1. intermetallic AuZnGa, (10-10)-oriented film, about 12 Å thick (on the ordered crystal's own axes): DFT (r2SCAN) workfunction 4.68 eV
2. TaCo2Cu [P3m1], (11-20) surface, 8.0 Å film: DFT-PBEsol workfunction 4.46 eV
3. orthorhombic intermetallic AuCuSn₈(100) surface [C222], 6.7 Å film: revPBE workfunction 3.71 eV
4. B19 TiPt [Pmma], (001) surface, 4.8 Å film: DFT-PBE workfunction 3.75 eV
5. trigonal manganese palladium telluride MnPdTe₂(10-10) surface [P-3m1], 3.6 Å film: DFT-PBEsol workfunction 4.69 eV
6. TaNbO2S2 [Cm], sheet, 1 layer: PBE+D3(BJ) workfunction 6.07 eV
7. bct Sn(110) surface [I4/mmm], 10.0 Å film: DFT-PBEsol workfunction 4.18 eV; vs measured: Sn (γ): work function = 4.38 eV (outgassed surface, photoelectric threshold)
8. orthorhombic vanadium silicide VSi₂(001) surface [Fddd], 6.2 Å film: DFT (LDA) workfunction 4.43 eV; vs measured: VSi2 (P6222): work function = 3.2 eV (298 K)
9. orthorhombic palladium nickel silicide PdNiSi₂(100) surface [Pmn2₁], 6.8 Å film: DFT-PBEsol workfunction 4.69 eV
10. HfSnS2Se2, Cl substituting for S in a sheet, 25% Cl: DFT (r2SCAN) (remark: doubtful) workfunction 5.18 eV
11. zinc-blende InBi(110) surface, 7.3 Å film: WC (remark: doubtful) workfunction 4.03 eV
12. Ag(001) surface, 8.1 Å film: DFT (LDA) workfunction 4.64 eV; vs measured: work function = 4.64 eV (fcc, single crystal, (001) face)
13. B31 MnP(001) surface, 5.9 Å film: DFT-PBE workfunction 5.04 eV
14. rhombohedral lead tin selenide Pb₄SnSe₅(11-20) surface [R-3m], 6.4 Å film: DFT-PBEsol workfunction 4.13 eV
15. orthorhombic intermetallic CoFe(010) surface [Cmmm], 12.0 Å film: RPBE workfunction 4.52 eV
16. TaMoCN [P3m1], (11-20) surface, 4.4 Å film: r²SCAN+SOC workfunction 4.01 eV
17. rhombohedral intermetallic NiAl₄(10-11) surface [R-3m], 7.3 Å film: DFT (LDA) workfunction 4.33 eV
18. PtPdGe2 [Pmn21], (100) surface, 3.7 Å film: DFT (r2SCAN) workfunction 5.07 eV
19. orthorhombic tantalum niobium antimonide TaNbSb₂(100) surface [Imm2], 3.7 Å film: DFT (LDA) workfunction 4.98 eV
20. HfZrSi4 [Pmma], (100) surface, 5.5 Å film: DFT-PBE workfunction 4.31 eV
21. cubic intermetallic AuPdZn₂(110) surface [Fm-3m], 6.6 Å film: DFT-PBE workfunction 4.70 eV
22. monoclinic intermetallic IrAl₃(010) surface [C2/m], 7.3 Å film: DFT-PBEsol workfunction 4.46 eV
23. tetragonal hafnium zirconium nitride HfZrN₂(110) surface [P4/mmm], 11.4 Å film: WC workfunction 2.38 eV
24. trigonal hafnium telluride HfTe₂ [P-3m1], 2D slab, 5 layers: DFT (LDA) workfunction 5.02 eV
25. cobalt nickel silicide CoNiSi₂, (110)-oriented film, about 9 Å thick ({110} on the underlying tetragonal axes): DFT-PBEsol workfunction 4.98 eV
26. CdSe [Fm-3m], (001) surface, 17.0 Å film: DFT-PBEsol workfunction 5.03 eV
27. tetragonal intermetallic PbBi(110) surface [P4/mmm], 12.5 Å film: WC workfunction 3.92 eV
28. B2 CoSi(110) surface, 7.8 Å film: DFT (LDA) (remark: doubtful) workfunction 5.08 eV; vs measured: CoSi (P213): work function = 4.87 eV (polycrystal)
29. Ga1 Li2 P1 Te1, (110)-oriented film, about 10 Å thick (on the ordered crystal's own axes), with Na for the outermost Li: revPBE workfunction 2.43 eV
30. orthorhombic titanium silicide TiSi(100) surface [Cmmm], 5.5 Å film: DFT (LDA) workfunction 4.18 eV
31. orthorhombic iron nickel boride FeNiB₂(010) surface [Pmc2₁], 11.7 Å film: DFT (LDA) (remark: doubtful) workfunction 5.36 eV
32. cubic intermetallic TaAg₃(111) surface [Pm-3m], 7.2 Å film: DFT-PBE workfunction 4.36 eV